Simulation summary

## trigonal AlSbO₃(SeO₃) in #143
r2SCAN+D4 results
crystal density: 5.25 g/cm³

## rhombohedral diniobium carbide in #166
r2SCAN meta-GGA results
crystal density: 7.70 g/cm³
atomisation energy per atom: 7.30 eV per atom
electronic density of states at the Fermi level N(EF): 0.688 per eV per atom
lab value: Nb2C (hexagonal, P63/mmc): cohesive energy 8.1 eV per atom (atomization energy from thermochemical data at 298 K); Nb2C (phase not stated): density 7.8 g/cm³

## trigonal KLaMg₃Sb₄O₁₅ in #147
r2SCAN meta-GGA results
crystal density: 5.17 g/cm³
E_compound − E_competing phases: 35 meV atom⁻¹
atomisation energy per atom: 4.81 eV per atom

## orthorhombic KBa₃Ag₄ in #25
r2SCAN+rVV10 results
crystal density: 5.23 g/cm³
atomisation energy per atom: 2.68 eV per atom
electronic density of states at the Fermi level N(EF): 0.687 per eV per atom

## orthorhombic SrSi₆N₈ in #31
r2SCAN meta-GGA results
crystal density: 3.42 g/cm³
E_compound − E_competing phases: 121 meV atom⁻¹
atomisation energy per atom: 5.72 eV per atom

## trigonal ordered CdTe₀.₅S₀.₅ in #156
r2SCAN+rVV10 results
crystal density: 5.39 g/cm³
E_compound − E_competing phases: 52 meV atom⁻¹
atomisation energy per atom: 2.66 eV per atom

## AgBi11Ta4O28 in P1
HSE06 hybrid DFT results
crystal density: 9.05 g/cm³

## KY2Bi20Cu12O24Se10 in P4mm
r2SCAN+rVV10 results
crystal density: 8.46 g/cm³
E_compound − E_competing phases: 87 meV atom⁻¹
atomisation energy per atom: 4.04 eV per atom
electronic density of states at the Fermi level N(EF): 0.09 per eV per atom

## Ba2Sr2BiNi8V7O32 in P1
r2SCAN+U results
crystal density: 5.19 g/cm³
E_compound − E_competing phases: 28 meV atom⁻¹

## orthorhombic YCoGeO₅ in #55
r2SCAN meta-GGA results
crystal density: 5.91 g/cm³
E_compound − E_competing phases: 1 meV atom⁻¹
atomisation energy per atom: 5.74 eV per atom

## tetragonal KBa₂SbS₅ in #140
r2SCAN+rVV10 results
crystal density: 3.79 g/cm³
E_compound − E_competing phases: 102 meV atom⁻¹
atomisation energy per atom: 4.04 eV per atom

## monoclinic Ba₇Hf₄O₁₃(O₂)₂ in #15
r2SCAN+rVV10 results
crystal density: 7.54 g/cm³
E_compound − E_competing phases: 6 meV atom⁻¹
atomisation energy per atom: 6.57 eV per atom

## Fe3Co14Ni6B6 in R-3m
r2SCAN meta-GGA results
crystal density: 8.35 g/cm³
E_compound − E_competing phases: 43 meV atom⁻¹
atomisation energy per atom: 5.16 eV per atom
electronic density of states at the Fermi level N(EF): 0.60 per eV per atom

## trigonal K₂Nd₁₈Te₂₁ in #147
r2SCAN+rVV10 results
crystal density: 6.60 g/cm³
E_compound − E_competing phases: 6 meV atom⁻¹
electronic density of states at the Fermi level N(EF): 0.45 per eV per atom

## KNbTeO6 in P312
r2SCAN meta-GGA results
crystal density: 4.12 g/cm³
E_compound − E_competing phases: 60 meV atom⁻¹
atomisation energy per atom: 4.93 eV per atom

## monoclinic TiGe₄Te₅ in #8
r2SCAN+D4 results
crystal density: 5.91 g/cm³
E_compound − E_competing phases: 157 meV atom⁻¹

## orthorhombic lanthanum rhodate
r2SCAN meta-GGA results
crystal density: 7.68 g/cm³
atomisation energy per atom: 5.96 eV per atom
lab value: density 7.866 g/cm³ (perovskite, from unit-cell volume)

## orthorhombic Li₆AcSb₃ in #71
r2SCAN+rVV10 results
crystal density: 4.27 g/cm³
E_compound − E_competing phases: 142 meV atom⁻¹
atomisation energy per atom: 2.95 eV per atom

## TiO2 in Pbcn
r2SCAN meta-GGA results
crystal density: 4.26 g/cm³
E_compound − E_competing phases: 16 meV atom⁻¹
atomisation energy per atom: 6.77 eV per atom
lab value: TiO2 (rutile, P42/mnm): cohesive energy 6.6 eV per atom; TiO2 (tetragonal): density 4.27 g/cm³

## monoclinic Al₂(NH)(NH₂)N in #4
r2SCAN meta-GGA results
crystal density: 2.28 g/cm³
E_compound − E_competing phases: 32 meV atom⁻¹
atomisation energy per atom: 4.52 eV per atom

## Ca5In2Sb6 in Pbam
r2SCAN+rVV10 results
crystal density: 4.91 g/cm³
E_compound − E_competing phases: -22 meV atom⁻¹
atomisation energy per atom: 3.48 eV per atom
lab value: density 4.87 g/cm³ (orthorhombic, X-ray density)

## tetragonal CrO(PO₄) in #85
SCAN results
crystal density: 3.44 g/cm³

## rhombohedral V₁₆Cd₈C₁₁ in #166
GGA-PBEsol results
crystal density: 7.29 g/cm³
E_compound − E_competing phases: 27 meV atom⁻¹
electronic density of states at the Fermi level N(EF): 0.51 per eV per atom

## orthorhombic KLaGeO₄ in #62
r2SCAN+rVV10 results
crystal density: 4.44 g/cm³
E_compound − E_competing phases: 0 meV atom⁻¹
atomisation energy per atom: 5.58 eV per atom

## cubic Ru₂VGe in #225
r2SCAN meta-GGA results
crystal density: 10.10 g/cm³
E_compound − E_competing phases: -76 meV atom⁻¹
atomisation energy per atom: 5.71 eV per atom
electronic density of states at the Fermi level N(EF): 0.65 per eV per atom

## monoclinic Nb₂WO₈ in #11
r2SCAN+rVV10 results
crystal density: 5.40 g/cm³
E_compound − E_competing phases: 22 meV atom⁻¹
atomisation energy per atom: 6.76 eV per atom

## tetragonal LiZnTlGeP₄ in #82
r2SCAN meta-GGA results
crystal density: 4.24 g/cm³
E_compound − E_competing phases: 87 meV atom⁻¹
atomisation energy per atom: 3.06 eV per atom

## orthorhombic MnFe₅Co₆ in #71
r2SCAN meta-GGA results
crystal density: 8.27 g/cm³
E_compound − E_competing phases: -5 meV atom⁻¹
atomisation energy per atom: 4.81 eV per atom
electronic density of states at the Fermi level N(EF): 0.18 per eV per atom

## tetragonal CaY₂Hf₃Te₃ in #139
r2SCAN meta-GGA results
crystal density: 7.78 g/cm³
E_compound − E_competing phases: 70 meV atom⁻¹
atomisation energy per atom: 5.07 eV per atom
electronic density of states at the Fermi level N(EF): 0.37 per eV per atom

## tetragonal LaBiOSe₂ in #129
vdW-DF-cx results
crystal density: 7.04 g/cm³
E_compound − E_competing phases: 7 meV atom⁻¹

## trigonal Sc₂HfC₂ in #164
r2SCAN meta-GGA results
crystal density: 6.20 g/cm³
E_compound − E_competing phases: -16 meV atom⁻¹
atomisation energy per atom: 6.73 eV per atom
electronic density of states at the Fermi level N(EF): 0.25 per eV per atom

## orthorhombic ZrTiSi₃Se in #63
r2SCAN meta-GGA results
crystal density: 5.03 g/cm³
E_compound − E_competing phases: 4 meV atom⁻¹
atomisation energy per atom: 5.36 eV per atom
electronic density of states at the Fermi level N(EF): 0.17 per eV per atom